[DFT (PBEsol)] niobium at the Σ7 (21-30)[0001] symmetric tilt grain boundary in hcp ruthenium, 0.61 nm² per solute atom (remark: only its sign in r2SCAN was checked against measurements; the host has moments that may be an artifact): Rice-Wang change in work of separation per solute atom, solute left in its as-cleaved position (negative if embrittling) = 0.45 eV
[PBE0-D3(BJ)/SMD//B3LYP-D4] rupture of the silicon–oxygen bond of the low-k organosilicate model compound Si(OSiH3)(CH3)2-OSiH3 by the OH⁻ anion in an aqueous medium, associative pathway, 3 additional explicit waters, etchant concentration 1 mol/L (remark: this method missed its lab check): free energy of the pre-reaction complex with respect to the isolated reactants at 25 °C = 35.0 kJ mol⁻¹, Gibbs free energy of the first transition state (Si-O bond formation) relative to the separated reactants at 25 °C = 70.9 kJ mol⁻¹, ΔG(INT) vs. separated reactants (adduct, 25 °C) = 53.2 kJ mol⁻¹, ΔG of TS2 vs. separated reactants (Si–O cleavage, 25 °C) = 63.3 kJ mol⁻¹, relative Gibbs energy of the post-reaction complex (25 °C, separated reactants as zero) = 1.4 kJ mol⁻¹
[HSE06 ΔSCF on r²SCAN+rVV10 geometries] gaseous (1,5-cyclooctadiene)dimethylplatinum (PtMe2(cod)), Pt atom (bonded to 6 C), isolated molecule (remark: its lab check passed, but lacked some of these elements; its calibration, in a metal, may not carry over; less sure for a transition metal in a compound): Pt 4f7/2 core-electron binding energy (CEBE) relative to vacuum after calibration to a single measured line = 78.09 eV
[r2SCAN meta-GGA] PtSi [Pnma], free-standing 0.6 nm thick (001) film, 8 atomic layers, both faces Si-terminated and cut 0.66 Å above the next Pt layer, 300 K, current along [100] (remark: not checked against measurements): G_ball/W = 3.59 G₀/nm, ballistic Landauer conductance per cross-sectional area G/A = 0.467 ×10¹⁵ S/m², (G_bal/A)/(G_bal/A)_bulk = 1.02, conductivity normalised by its bulk value at the same constant τ = 0.522
[r2SCAN meta-GGA] amorphous InGaZnO_x (In/Ga/Zn molar ratio 2/3/1), O atom (neighbours Ga at 1.82 Å (which has 3 O), Ga at 1.85 Å (4 O), Zn at 1.95 Å (4 O); 3.03 Å from the defect) at an O vacancy (charge +1; the missing O was bonded to 2 In and 2 Ga; nearest metals Ga at 1.9 Å, In at 2.3 Å, Ga at 2.5 Å, In at 2.8 Å and In at 3.6 Å) (remark: a learned potential made the glass; it may ionize in a larger cell; this form is never the stable one in HSE06): s-projected atomic spin population (PAW sphere) = 0.004 electrons, p spin population ρp inside the atom's PAW sphere = 0.036 electrons
[DD-PBE0] F_O defect in a-In-Zn-O (In/Zn = 1/1), nearest neighbors of the original O atom: Zn (1.95 Å), In (2.07 Å), Zn (2.08 Å), In (2.14 Å) (remark: a learned potential made the glass; not checked against measurements; one site in one model; the ion has left its site, so it's more like an interstitial near a neutral vacancy): (+1/-1) charge transition level below the CBM = -1.09 eV
[HSE06 ΔSCF on r²SCAN geometries] amorphous In-Ga-Zn oxide (In:Ga:Zn = 1:3:2), Ga atom (neighbours O at 1.84, 1.85 and 1.88 Å; H at 1.54 Å; nearest metal Ga at 3.02 Å; 1.54 Å from the defect) at interstitial H (charge -1; as H on metal; nearest metals Ga at 1.5 Å, Zn at 2.5 Å, In at 2.5 Å, Ga at 3.0 Å and Zn at 3.4 Å) (remark: not checked against measurements; a learned potential made the glass; usually not the lowest form at this charge; without the cell's charged background, about 0.2 eV higher per unit of positive charge): core-electron binding energy shift ΔCEBE of Ga 2p from the Ga mean in the defect-free film = -0.78 eV
[transition-state theory on rev-vdW-DF2//r²SCAN+rVV10] non-crystalline Si3N4 with 4.3 surface NH2 and 4.3 surface NH per square nanometer, reaction N-H* + SiHCl3 → N-SiHCl2* + HCl, 1.16 nm² supercell, gas pressure 10 Pa (remark: not checked against measurements; its edge-sharing tetrahedra may be unusually reactive; one patch of a glass that a learned potential made; the adsorbed by-product has given its proton to another atom; the slab has a lower form): Arrhenius activation energy for product desorption into the gas phase at 250 °C = 0.63 eV, 250 °C desorption rate constant of the gaseous product, as log10(k/s⁻¹) = 10.4
[rev-vdW-DF2] Mo in place of one Si atom in the top plane of the Ru/Si-terminated CsCl-type RuSi(110) surface (remark: this method missed its lab check on pure metals): E_f(Mo_Si) with respect to solid Mo and Si = 1.87 eV, energy of the impurity at this site relative to the same kind of site 4.2 Å deep (negative means more stable here) = -0.27 eV
[r²SCAN ΔSCF on r²SCAN+rVV10 geometries] clean NiSi(010) (Pnma setting, b the shortest axis), surface Ni atom (bonded to 4 Si, and to 2 Si of the adsorbate; 0.2 Å above the adsorbate-free surface's top heavy atom) beside reacted Si2H6 (split into H4Si2 (on Ni) and 2 × H (on Si)), 0.89 nm⁻² coverage (remark: its lab check passed, but had no case like this; the thin slab distorts; the surface is metastable, as it has a lower form; other products may be lower): Ni 2p3/2 BE shift from the substrate signal = -0.10 eV, ΔBE_initial(Ni 2p3/2) vs. substrate peak = -0.11 eV, final-state (screening) contribution to the Ni 2p3/2 binding energy shift from the substrate line = 0.01 eV
[r2SCAN meta-GGA] amorphous In-Ga-Zn oxide (In:Ga:Zn = 4:2:3), In atom (bonded to 6 O; 3.71 Å from the defect) at an O vacancy holding one H (charge -1; as H on metal; the missing O was bonded to 3 In and 1 Zn; nearest metals In at 1.9 Å, In at 2.2 Å, In at 2.2 Å, In at 2.4 Å and Zn at 2.9 Å) (remark: not checked against measurements; a learned potential made the glass; it may ionize in a larger cell; metals trap two of the electrons, and in HSE06 such forms are almost never as stable as charge +1; without the cell's charged background, about 0.2 eV higher per unit of positive charge; with the core hole its sign may differ): In 1s binding energy shift without final-state effects, relative to the In average in the defect-free film = -0.35 eV, initial-state ΔBE(In 1s) vs. the same atom without the defect = 0.00 eV
[r²SCAN+rVV10] wurtzite Al0.67Sc0.33N with Ti on 12.5% of the cation sites and compensating vacancies on 4.17% of the cation sites, stress-free, one quasi-random Al24Sc16Ti6N48 cell: average effective coordination number of Al = 4.0, average bond length lav of Al = 1.905 angstrom, average effective coordination number of Sc = 4.2, average bond length lav of Sc = 2.094 angstrom, average effective coordination number of Ti = 4.0, average bond length lav of Ti = 1.949 angstrom
[rev-vdW-DF2] CoSi [P213], (201) surface, outer planes as cut: Co/Co/Co/Si at depths of 0.0/0.4/0.6/0.8 Å (remark: not checked against measurements): work function φ = 4.61 eV [measured: CoSi (P213): work function 4.87 eV (polycrystal)]
[PBEsol on r²SCAN geometries] amorphous SiO2 with 1.4 free OH groups per nm², recoil ejection of O from the surface, O bonded to 2 Si atoms of the slab and 0.64 Å lower than the highest atom, initial velocity along the outward normal, 1.45 nm² supercell, T = 0 K (remark: not checked against measurements; a learned potential made the glass): frozen-geometry removal energy E_rem of neutral O = 9.47 eV
[rev-vdW-DF2] Ni-terminated δ-Ni2Si(100) with Cl substituted for one Si atom 3.1 Å below the surface, lattice constants ordered b < a < c: Cl height above the topmost atoms of the clean surface = -2.87 angstrom, off-site relaxation distance of chlorine = 0.24 angstrom, Cl–Ni nearest-neighbour distance = 2.24 angstrom, net Bader charge of Cl = -0.53 e, max. host atom displacement = 0.23 angstrom
[ωB97X-D3(BJ)] gas-phase reaction HCl + Si(OH)(OSiH3)3 → H2O + SiCl(OSiH3)3, second reactant: a molecular model of a lone silanol; surface modeled: silica: entropy change from separated reactants to the transition state on the singlet potential energy surface at 298 K and 1 bar = -184.5 J/(mol K), ΔZPVE from the separated reactants to the singlet TS = 16.8 kJ mol⁻¹
[HSE06-D3//r²SCAN+rVV10] AlMe2Cl adsorbed on hydroxylated anatase TiO2(001), with 4.7 terminal OH per nm², coverage 0.78 × 10¹⁴ cm⁻², molecular state (remark: not checked against measurements; the real surface's reconstruction is left out; at best metastable, as a reacted form is lower in r2SCAN+rVV10): E(adsorbate/surface) − E(surface) − ½E([AlMe2Cl]2) = -1.08 eV
[DFT-LDA] wurtzite AlN with In on 8.33% of the cation sites, with the dopants confined to every second basal plane, stress-free, Al44In4N48 cell: static k value perpendicular to the c-axis at fixed strain = 8.39, κ33 (static, fixed strain) = 9.79
[r2SCAN meta-GGA] amorphous InGaZnO_x (In/Ga/Zn molar ratio 2/1/2), In atom (neighbours O at 2.09, 2.17, 2.18, 2.19, 2.23 and 2.25 Å; nearest metal Zn at 3.02 Å; 5.12 Å from the defect) at an O vacancy (charge +1; the missing O was bonded to 2 Ga and 1 Zn; nearest metals Ga at 1.6 Å, Zn at 2.2 Å, Ga at 2.7 Å, Zn at 2.9 Å and Ga at 3.4 Å) (remark: not checked against measurements; a learned potential made the glass; this method's Ga and In couplings were 30 to 70% too small in two measured radicals; the isotropic part lacks core polarization; this form is never the stable one in HSE06): ¹¹⁵In isotropic hyperfine coupling constant = 35.0 MHz, smallest-magnitude eigenvalue of the In-115 hyperfine matrix = 33.8 MHz, ¹¹⁵In hyperfine coupling tensor principal component (intermediate in magnitude) = 34.0 MHz, strongest principal hyperfine coupling to the indium-115 nucleus = 37.4 MHz
[RPBE//rev-vdW-DF2] CH3CH(CH)NC(CH3)O(a) → CH3CH(C)NC(CH3)O(a) + H(a) on the Co(0001) facet (remark: not checked against measurements): reaction energy with each species adsorbed separately = -0.10 eV
[RPBE on r²SCAN+rVV10 geometries] ferroelectric Pca2_1 Hf0.5Zr0.5O2(111) film sandwiched between Co(0001) electrodes under short-circuit conditions, tFE = 6 cation layers, ordered cations, hcp-Co strained to the FE lattice, abrupt monodomain model, P vs. cubic fluorite (remark: the same calculation in r2SCAN+rVV10 missed its lab check; includes any change in the interface's bonding): switching-induced shift of the electron injection barrier (P away from minus toward the electrode) = 0.01 eV
[RPBE//rev-vdW-DF2] CO adsorbed on Rh(111) precovered with 6.0 CO per nm², 1.01 nm² cell (remark: the same calculation in rev-vdW-DF2 missed its lab check on clean surfaces): E_ads (negative if bound) = -1.37 eV, ΔE_ads relative to the clean surface (positive = weaker adsorption) = 0.21 eV
[rev-vdW-DF2] MoI2(a) → MoI(a) + I(a) on the Mo(321) facet (remark: DFT didn't follow the whole path): Mo-I separation at the saddle point for the dissociating bond = 2.91 angstrom, abs(ν_imag) at the TS, rigid slab = 16 1/cm, net Bader charge of the adsorbate at the transition state = -0.74 e, zero-point energy correction to the forward activation energy = 0.00 eV
[optB88-vdW//rev-vdW-DF2] SiH4* on Ir(111) at an acac precoverage of 3.1 nm⁻², 1.61 nm² cell, acac: acetylacetonate (remark: the same calculation in rev-vdW-DF2 missed its lab check on clean surfaces; a pose with a barely broken bond is lower; an adsorbed state may be short-lived; it may split as it lands; the layer has a lower arrangement that the search missed; the search may have missed a lower arrangement of the layer): E_ads (negative if bound) = -0.29 eV